First-principles data

formula; system; theory; remark; E_vac − E_CBM [eV]
ordered MoS0.5Se1.5; two-dimensional crystal, +0.8% biaxial strain in its plane; HSE06@PBE; doubtful; 3.92
ordered InSe0.5S0.5; two-dimensional crystal, +1.5% biaxial strain in its plane; PBE; doubtful; 4.64
tungsten ditelluride (WTe2); two-dimensional crystal; PBE; -; 3.61
ordered GaSe0.5S0.5; two-dimensional crystal, -0.5% biaxial strain in its plane; r2SCAN; doubtful; 3.59